r2SCAN+D3(BJ) run on Cd3HgZn2S6 in P3m1 finished: computed direct gap Eg,dir = 1.240 eV
HSE06+D3(BJ) run on Hf2SnSe6 in P-3m1 finished: computed direct gap Eg,dir = 1.707 eV